Simulation summary

α-beryllium sulfate
functional: DFT-HSE06
ε_∞: 2.31
RI: 1.52
birefringence Δn: 0.007
reflectivity below the band gap: 0.042
electronic polarizability volume: 5.06 Å³ per formula unit

CrCu2GaO4 (P-3m1)
functional: r2SCAN+U and HSE06
ε_∞: 5.20
ionic contribution to the dielectric constant: 3.61
RI: 2.28
birefringence Δn: 0.260
reflectivity below the band gap: 0.152
electronic polarizability volume: 12.1 Å³ per formula unit

PZT 75/25 (Cm)
functional: DFT-r2SCAN
ε_∞: 5.60
ionic contribution to the dielectric constant: 48.4
RI: 2.37
birefringence Δn: 0.088
reflectivity below the band gap: 0.165
electronic polarizability volume: 41.2 Å³ per formula unit

CaMn2O8Sr3 (P4mm)
functional: r2SCAN+U and HSE06
ε_∞: 4.97
ionic contribution to the dielectric constant: 17.8
RI: 2.23
birefringence Δn: 0.064
reflectivity below the band gap: 0.145
electronic polarizability volume: 23.8 Å³ per formula unit

CsBaPS4 (Pnma)
functional: DFT-HSE06
ε_∞: 3.91
RI: 1.98
birefringence Δn: 0.036
reflectivity below the band gap: 0.108
electronic polarizability volume: 23.3 Å³ per formula unit

Al6Ca4O16W (I-4)
functional: DFT-HSE06
ε_∞: 2.54
RI: 1.59
birefringence Δn: 0.002
reflectivity below the band gap: 0.052
electronic polarizability volume: 32.8 Å³ per formula unit

VMo2Se2S4 (P3m1)
functional: r2SCAN+U+rVV10 and HSE06
ε_∞: 12.5
ionic contribution to the dielectric constant: 0.09
RI: 3.53
birefringence Δn: 1.740
reflectivity below the band gap: 0.312
electronic polarizability volume: 33.0 Å³ per formula unit

CaMo2O8Sr (I-4m2)
functional: DFT-r2SCAN
ε_∞: 3.11
ionic contribution to the dielectric constant: 4.90
RI: 1.76
birefringence Δn: 0.090
reflectivity below the band gap: 0.076
electronic polarizability volume: 18.8 Å³ per formula unit

spinel manganese ferrite
functional: DFT-HSE06
ε_∞: 5.33
RI: 2.31
birefringence Δn: 0.000
reflectivity below the band gap: 0.156
electronic polarizability volume: 10.9 Å³ per formula unit
experiment: refractive index 2.3 (jacobsite, at 589 nm)

BrCl (Cmcm)
functional: DFT-HSE06
ε_∞: 4.90
RI: 2.21
birefringence Δn: 1.360
reflectivity below the band gap: 0.143
electronic polarizability volume: 7.59 Å³ per formula unit

PtSSn (Pca21)
functional: DFT-r2SCAN
ε_∞: 16.9
ionic contribution to the dielectric constant: 6.36
RI: 4.12
birefringence Δn: 0.093
reflectivity below the band gap: 0.371
electronic polarizability volume: 11.7 Å³ per formula unit

La3WO6Cl3 (P63/m)
functional: DFT-r2SCAN
ε_∞: 4.49
ionic contribution to the dielectric constant: 12.6
RI: 2.12
birefringence Δn: 0.093
reflectivity below the band gap: 0.129
electronic polarizability volume: 27.0 Å³ per formula unit

CaAgBiF6 (P42nm)
functional: DFT-r2SCAN
remark: has imaginary modes
ε_∞: 2.53
RI: 1.59
birefringence Δn: 0.053
reflectivity below the band gap: 0.052
electronic polarizability volume: 12.5 Å³ per formula unit
highest infrared-active longitudinal optical mode frequency: 478 cm⁻¹

BiCuMo2O8 (P1)
functional: DFT-HSE06
ε_∞: 6.10
RI: 2.47
birefringence Δn: 0.382
reflectivity below the band gap: 0.179
electronic polarizability volume: 23.7 Å³ per formula unit

BeCdGe2As4 (I-4)
functional: DFT-r2SCAN
ε_∞: 13.0
ionic contribution to the dielectric constant: 1.70
RI: 3.61
birefringence Δn: 0.071
reflectivity below the band gap: 0.321
electronic polarizability volume: 34.3 Å³ per formula unit

Cu2UO2(PO4)2 (C2/m)
functional: DFT-HSE06
ε_∞: 3.14
RI: 1.77
birefringence Δn: 0.099
reflectivity below the band gap: 0.078
electronic polarizability volume: 19.5 Å³ per formula unit

InN4TaZn2 (Pmn21)
functional: DFT-HSE06
ε_∞: 5.74
RI: 2.40
birefringence Δn: 0.094
reflectivity below the band gap: 0.169
electronic polarizability volume: 15.5 Å³ per formula unit

AgGeS3Sc (Cmcm)
functional: DFT-HSE06
ε_∞: 8.86
RI: 2.98
birefringence Δn: 0.192
reflectivity below the band gap: 0.247
electronic polarizability volume: 21.9 Å³ per formula unit

thallium metavanadate (Pbcm)
functional: DFT-r2SCAN
ε_∞: 4.29
RI: 2.07
birefringence Δn: 0.059
reflectivity below the band gap: 0.122
electronic polarizability volume: 10.4 Å³ per formula unit
highest infrared-active longitudinal optical mode frequency: 982 cm⁻¹

Ba2CaOSb2Sr (Immm)
functional: DFT-HSE06
ε_∞: 7.48
RI: 2.73
birefringence Δn: 0.214
reflectivity below the band gap: 0.216
electronic polarizability volume: 35.8 Å³ per formula unit

Sr4Nb2O9 (P63/m)
functional: DFT-r2SCAN
ε_∞: 3.55
ionic contribution to the dielectric constant: 14.0
RI: 1.89
birefringence Δn: 0.105
reflectivity below the band gap: 0.094
electronic polarizability volume: 25.8 Å³ per formula unit

Ca2BiVO6 (Cmc21)
functional: DFT-HSE06
ε_∞: 3.67
RI: 1.92
birefringence Δn: 0.156
reflectivity below the band gap: 0.099
electronic polarizability volume: 16.5 Å³ per formula unit

Cl6Hg3Se2Zr (P21/c)
functional: DFT-HSE06
ε_∞: 4.49
RI: 2.12
birefringence Δn: 0.211
reflectivity below the band gap: 0.129
electronic polarizability volume: 41.5 Å³ per formula unit

Cu2GaO4Sc (P-3m1)
functional: DFT-r2SCAN
ε_∞: 5.52
ionic contribution to the dielectric constant: 5.65
RI: 2.35
birefringence Δn: 0.241
reflectivity below the band gap: 0.162
electronic polarizability volume: 13.6 Å³ per formula unit

inverse spinel nickel ferrite (Imma)
functional: r2SCAN+U and HSE06
ε_∞: 5.34
ionic contribution to the dielectric constant: 7.91
RI: 2.31
birefringence Δn: 0.064
reflectivity below the band gap: 0.157
electronic polarizability volume: 10.3 Å³ per formula unit
experiment: NiFe2O4 (spinel, Fd-3m): electronic permittivity 7 (at 5000 nm, real part at about 5 um, above lattice modes, infrared optical constants); NiFe2O4 (trevorite, Fd-3m): refractive index 2.3 (at 589 nm)

RbAgO (I4/mmm)
functional: DFT-r2SCAN
ε_∞: 3.56
ionic contribution to the dielectric constant: 2.49
RI: 1.89
birefringence Δn: 0.211
reflectivity below the band gap: 0.094
electronic polarizability volume: 8.03 Å³ per formula unit

O6PdSr2Te (C2/m)
functional: DFT-r2SCAN
ε_∞: 4.50
ionic contribution to the dielectric constant: 7.13
RI: 2.12
birefringence Δn: 0.245
reflectivity below the band gap: 0.129
electronic polarizability volume: 17.8 Å³ per formula unit

F6MgRh (R-3)
functional: DFT-HSE06
ε_∞: 2.54
RI: 1.59
birefringence Δn: 0.016
reflectivity below the band gap: 0.052
electronic polarizability volume: 7.91 Å³ per formula unit

Li4Ga3Si3O12Br (P-43n)
functional: DFT-r2SCAN
ε_∞: 2.57
ionic contribution to the dielectric constant: 2.80
RI: 1.60
birefringence Δn: 0.000
reflectivity below the band gap: 0.054
electronic polarizability volume: 25.6 Å³ per formula unit

O8P2PbSn (P21/c)
functional: DFT-HSE06
ε_∞: 3.14
RI: 1.77
birefringence Δn: 0.017
reflectivity below the band gap: 0.077
electronic polarizability volume: 15.8 Å³ per formula unit

Al2Ga2GeO8 (C2/m)
functional: DFT-HSE06
ε_∞: 3.22
RI: 1.79
birefringence Δn: 0.062
reflectivity below the band gap: 0.081
electronic polarizability volume: 13.5 Å³ per formula unit

zinc orthovanadate (C2/c)
functional: DFT-r2SCAN
ε_∞: 4.09
ionic contribution to the dielectric constant: 6.97
RI: 2.02
birefringence Δn: 0.011
reflectivity below the band gap: 0.115
electronic polarizability volume: 19.3 Å³ per formula unit